Relaxed structures from a DFT study of CH2CHCC adsorbed on Si/Ti-terminated Ti5Si3(0001)

They can include metastable forms and reference structures, such as a clean host or a free molecule. Learned potentials proposed many of the starting structures, and made any amorphous part.

A slab (C4H3Si36Ti54, net moment 1.5 μB), relaxed in rev-vdW-DF2 with the first 48 atoms held:
97
Lattice="12.894 0 0 -6.447 11.1665 0 0 0 25" pbc="T T F"
Si 6.447 0.807 6
Si 2.525 1.458 6
Si 10.369 1.458 6
Ti 0 1.858 6
Ti 4.838 2.793 6
Ti 8.056 2.793 6
Si 0 4.529 6
Si 3.922 5.18 6
Si 8.972 5.18 6
Ti 6.447 5.58 6
Ti -1.609 6.515 6
Ti 1.609 6.515 6
Si 6.447 8.251 6
Si -2.525 8.902 6
Si 2.525 8.902 6
Ti 0 9.303 6
Ti -4.838 10.237 6
Ti 4.838 10.237 6
Ti 4.298 0 7.276
Ti 8.596 0 7.276
Ti -2.149 3.722 7.276
Ti 2.149 3.722 7.276
Ti -4.298 7.444 7.276
Ti 4.298 7.444 7.276
Ti 1.609 0.929 8.552
Ti 11.285 0.929 8.552
Ti 6.447 1.864 8.552
Si 3.922 2.264 8.552
Si 8.972 2.264 8.552
Si 0 2.915 8.552
Ti 4.838 4.651 8.552
Ti 8.056 4.651 8.552
Ti 0 5.586 8.552
Si -2.525 5.987 8.552
Si 2.525 5.987 8.552
Si 6.447 6.637 8.552
Ti -1.609 8.373 8.552
Ti 1.609 8.373 8.552
Ti 6.447 9.308 8.552
Si -3.922 9.709 8.552
Si 3.922 9.709 8.552
Si 0 10.36 8.552
Ti 4.298 0 9.829
Ti 8.596 0 9.829
Ti -2.149 3.722 9.829
Ti 2.149 3.722 9.829
Ti -4.298 7.444 9.829
Ti 4.298 7.444 9.829
Ti 1.584 6.526 11.009
Ti -0.013 9.267 11.008
Si 6.445 0.75 11.142
Si 2.537 1.464 11.058
Si 10.348 1.471 11.076
Ti -0.004 1.817 11.067
Ti 4.86 2.805 11.094
Ti 8.025 2.796 11.083
Si 0.005 4.493 11.149
Si 3.871 5.204 11.139
Si 8.998 5.194 11.102
Ti 6.432 5.547 11.089
Ti -1.578 6.537 11.075
Si 6.445 8.226 11.072
Si -2.568 8.925 11.107
Si 2.545 8.915 11.118
Ti -4.877 10.252 11.072
Ti 4.862 10.251 11.085
Ti 4.228 0.042 12.532
Ti 8.654 0.021 12.541
Ti 2.149 3.644 12.535
Ti 10.736 3.692 12.537
Ti 8.548 7.44 12.523
Ti 4.352 7.48 12.54
Ti 1.616 0.908 13.447
Ti 11.254 0.93 13.467
Ti 6.445 1.9 13.482
Ti 4.859 4.628 13.487
Ti 8.043 4.64 13.454
Si 2.591 5.949 13.482
Ti -1.564 8.339 13.507
Ti 1.464 8.302 13.53
Ti 6.444 9.273 13.469
Si -0.009 10.447 13.479
Si -2.52 6.009 13.592
Si 3.957 2.282 13.745
Si 8.932 2.289 13.713
Si -0.01 2.831 13.669
Ti 0.042 5.481 13.716
Si 6.447 6.581 13.726
Si -3.96 9.708 13.659
Si 3.956 9.724 13.7
C 0.04 7.504 14.584
C -1.11 6.815 15.005
C -1.088 5.669 15.879
H 1.056 5.536 16.049
C 0.099 5.011 16.14
H -2.035 5.18 16.134
H 0.108 4.05 16.652

A slab (C4H3Si36Ti54, net moment 0.7 μB), relaxed in rev-vdW-DF2 with the first 48 atoms held:
97
Lattice="12.894 0 0 -6.447 11.1665 0 0 0 25" pbc="T T F"
Si 6.447 0.807 6
Si 2.525 1.458 6
Si 10.369 1.458 6
Ti 0 1.858 6
Ti 4.838 2.793 6
Ti 8.056 2.793 6
Si 0 4.529 6
Si 3.922 5.18 6
Si 8.972 5.18 6
Ti 6.447 5.58 6
Ti -1.609 6.515 6
Ti 1.609 6.515 6
Si 6.447 8.251 6
Si -2.525 8.902 6
Si 2.525 8.902 6
Ti 0 9.303 6
Ti -4.838 10.237 6
Ti 4.838 10.237 6
Ti 4.298 0 7.276
Ti 8.596 0 7.276
Ti -2.149 3.722 7.276
Ti 2.149 3.722 7.276
Ti -4.298 7.444 7.276
Ti 4.298 7.444 7.276
Ti 1.609 0.929 8.552
Ti 11.285 0.929 8.552
Ti 6.447 1.864 8.552
Si 3.922 2.264 8.552
Si 8.972 2.264 8.552
Si 0 2.915 8.552
Ti 4.838 4.651 8.552
Ti 8.056 4.651 8.552
Ti 0 5.586 8.552
Si -2.525 5.987 8.552
Si 2.525 5.987 8.552
Si 6.447 6.637 8.552
Ti -1.609 8.373 8.552
Ti 1.609 8.373 8.552
Ti 6.447 9.308 8.552
Si -3.922 9.709 8.552
Si 3.922 9.709 8.552
Si 0 10.36 8.552
Ti 4.298 0 9.829
Ti 8.596 0 9.829
Ti -2.149 3.722 9.829
Ti 2.149 3.722 9.829
Ti -4.298 7.444 9.829
Ti 4.298 7.444 9.829
Ti 4.88 2.812 11.023
Ti 6.452 5.529 11.028
Si 6.45 0.773 11.093
Si 2.582 1.486 11.138
Si 10.36 1.462 11.088
Ti 0.023 1.83 11.078
Ti 8.052 2.796 11.086
Si -0.009 4.502 11.082
Si 3.898 5.194 11.143
Si 9.005 5.195 11.088
Ti -1.581 6.53 11.076
Ti 1.576 6.535 11.084
Si 6.45 8.187 11.137
Si -2.544 8.913 11.068
Si 2.545 8.923 11.082
Ti 0.002 9.273 11.076
Ti 4.874 10.231 11.077
Ti -4.867 10.254 11.083
Ti 8.598 0.017 12.528
Ti 10.727 3.71 12.526
Ti 2.102 3.768 12.527
Ti -4.241 7.465 12.536
Ti 4.236 7.463 12.534
Ti -2.135 11.103 12.536
Ti 11.306 0.917 13.448
Ti 1.567 0.915 13.471
Ti 6.393 1.899 13.513
Si 3.844 2.223 13.486
Ti 8.043 4.7 13.507
Ti 0.004 5.56 13.465
Si 6.437 6.719 13.499
Ti -1.62 8.385 13.461
Ti 1.627 8.383 13.463
Ti 6.439 9.352 13.471
Ti 4.878 4.633 13.633
Si -0.014 2.885 13.685
Si -2.476 6.004 13.678
Si 2.486 6.009 13.722
Si -3.963 9.733 13.713
Si 3.942 9.738 13.686
Si 0.011 10.319 13.681
Si 8.961 2.264 13.752
C 7.649 3.07 14.732
C 6.411 3.653 14.883
H 3.797 3.795 15.786
C 5.816 4.539 15.85
C 4.451 4.644 16.012
H 6.474 5.281 16.32
H 4.018 5.458 16.592

A slab (C4H3Si36Ti54, net moment 2 μB), relaxed in rev-vdW-DF2 with the first 48 atoms held:
97
Lattice="12.894 0 0 -6.447 11.1665 0 0 0 25" pbc="T T F"
Si 6.447 0.807 6
Si 2.525 1.458 6
Si 10.369 1.458 6
Ti 0 1.858 6
Ti 4.838 2.793 6
Ti 8.056 2.793 6
Si 0 4.529 6
Si 3.922 5.18 6
Si 8.972 5.18 6
Ti 6.447 5.58 6
Ti -1.609 6.515 6
Ti 1.609 6.515 6
Si 6.447 8.251 6
Si -2.525 8.902 6
Si 2.525 8.902 6
Ti 0 9.303 6
Ti -4.838 10.237 6
Ti 4.838 10.237 6
Ti 4.298 0 7.276
Ti 8.596 0 7.276
Ti -2.149 3.722 7.276
Ti 2.149 3.722 7.276
Ti -4.298 7.444 7.276
Ti 4.298 7.444 7.276
Ti 1.609 0.929 8.552
Ti 11.285 0.929 8.552
Ti 6.447 1.864 8.552
Si 3.922 2.264 8.552
Si 8.972 2.264 8.552
Si 0 2.915 8.552
Ti 4.838 4.651 8.552
Ti 8.056 4.651 8.552
Ti 0 5.586 8.552
Si -2.525 5.987 8.552
Si 2.525 5.987 8.552
Si 6.447 6.637 8.552
Ti -1.609 8.373 8.552
Ti 1.609 8.373 8.552
Ti 6.447 9.308 8.552
Si -3.922 9.709 8.552
Si 3.922 9.709 8.552
Si 0 10.36 8.552
Ti 4.298 0 9.829
Ti 8.596 0 9.829
Ti -2.149 3.722 9.829
Ti 2.149 3.722 9.829
Ti -4.298 7.444 9.829
Ti 4.298 7.444 9.829
Ti -0.013 1.824 11.009
Ti -4.875 10.243 11.009
Si 6.45 0.778 11.083
Si 2.54 1.466 11.134
Si 10.329 1.482 11.105
Ti 4.861 2.807 11.091
Ti 8.017 2.808 11.07
Si -0.003 4.473 11.139
Si 3.897 5.197 11.084
Si 8.981 5.185 11.055
Ti 6.44 5.539 11.07
Ti -1.587 6.528 11.095
Ti 1.573 6.516 11.082
Si 6.448 8.205 11.104
Si -2.575 8.928 11.139
Si 2.538 8.91 11.085
Ti -0.018 9.271 11.083
Ti 4.862 10.252 11.097
Ti 4.347 0.042 12.544
Ti 2.209 3.742 12.544
Ti 10.677 3.778 12.534
Ti 4.28 7.445 12.533
Ti 8.609 7.358 12.534
Ti 2.138 11.149 12.533
Ti 1.6 8.368 13.449
Ti 11.32 0.951 13.511
Ti 6.443 1.832 13.473
Si -0.004 2.999 13.491
Ti 8.052 4.648 13.45
Ti 4.808 4.664 13.472
Ti 0.002 5.623 13.481
Ti -1.577 8.357 13.481
Ti 6.483 9.327 13.51
Si -3.851 9.663 13.491
Ti 1.43 0.826 13.567
Si 3.96 2.286 13.708
Si 8.931 2.274 13.653
Si 2.492 6.016 13.704
Si 6.435 6.596 13.655
Si 3.966 9.734 13.683
Si 0.01 10.315 13.708
Si -2.48 6.013 13.76
C 6.431 11.156 14.585
C 5.261 10.481 15.004
C 4.874 10.253 16.407
H 3.935 9.713 16.572
H 0.087 0.034 17.332
C 5.594 10.661 17.465
H 5.26 10.464 18.483

A slab (C4H3Si36Ti54, net moment 1.9 μB), relaxed in rev-vdW-DF2 with the first 48 atoms held:
97
Lattice="12.894 0 0 -6.447 11.1665 0 0 0 25" pbc="T T F"
Si 6.447 0.807 6
Si 2.525 1.458 6
Si 10.369 1.458 6
Ti 0 1.858 6
Ti 4.838 2.793 6
Ti 8.056 2.793 6
Si 0 4.529 6
Si 3.922 5.18 6
Si 8.972 5.18 6
Ti 6.447 5.58 6
Ti -1.609 6.515 6
Ti 1.609 6.515 6
Si 6.447 8.251 6
Si -2.525 8.902 6
Si 2.525 8.902 6
Ti 0 9.303 6
Ti -4.838 10.237 6
Ti 4.838 10.237 6
Ti 4.298 0 7.276
Ti 8.596 0 7.276
Ti -2.149 3.722 7.276
Ti 2.149 3.722 7.276
Ti -4.298 7.444 7.276
Ti 4.298 7.444 7.276
Ti 1.609 0.929 8.552
Ti 11.285 0.929 8.552
Ti 6.447 1.864 8.552
Si 3.922 2.264 8.552
Si 8.972 2.264 8.552
Si 0 2.915 8.552
Ti 4.838 4.651 8.552
Ti 8.056 4.651 8.552
Ti 0 5.586 8.552
Si -2.525 5.987 8.552
Si 2.525 5.987 8.552
Si 6.447 6.637 8.552
Ti -1.609 8.373 8.552
Ti 1.609 8.373 8.552
Ti 6.447 9.308 8.552
Si -3.922 9.709 8.552
Si 3.922 9.709 8.552
Si 0 10.36 8.552
Ti 4.298 0 9.829
Ti 8.596 0 9.829
Ti -2.149 3.722 9.829
Ti 2.149 3.722 9.829
Ti -4.298 7.444 9.829
Ti 4.298 7.444 9.829
Ti -4.861 10.266 11.009
Ti 4.861 10.266 11.009
Si 6.447 0.795 11.055
Si 2.565 1.48 11.103
Si 10.328 1.48 11.104
Ti -0.001 1.83 11.098
Ti 4.869 2.82 11.071
Ti 8.023 2.819 11.07
Si 0 4.515 11.084
Si 3.894 5.192 11.084
Si 8.998 5.192 11.083
Ti 6.446 5.553 11.091
Ti -1.591 6.547 11.084
Ti 1.591 6.547 11.083
Si 6.447 8.233 11.137
Si -2.573 8.933 11.138
Si 2.572 8.932 11.139
Ti 0 9.277 11.094
Ti 4.378 0.032 12.534
Ti 8.515 0.031 12.534
Ti -2.14 3.74 12.53
Ti 2.137 3.736 12.531
Ti 4.31 7.382 12.544
Ti 8.585 7.38 12.545
Ti 1.607 0.885 13.504
Ti 11.281 0.886 13.509
Ti 6.447 1.869 13.451
Ti 4.811 4.67 13.472
Ti 8.083 4.67 13.473
Ti 0.001 5.588 13.453
Ti -1.578 8.353 13.479
Ti 1.578 8.352 13.48
Si -3.848 9.67 13.492
Si 3.85 9.671 13.493
Ti 6.448 9.518 13.573
Si 3.951 2.294 13.656
Si 8.943 2.295 13.653
Si 0.001 2.865 13.687
Si -2.48 6 13.709
Si 2.482 5.998 13.705
Si 6.447 6.593 13.707
Si 0 10.307 13.758
C 0.004 0.024 14.592
C -0.012 1.376 15.013
H -0.862 3.743 16.26
C -0.036 1.783 16.429
C -0.458 2.963 16.911
H 0.318 1.015 17.128
H -0.429 3.174 17.98
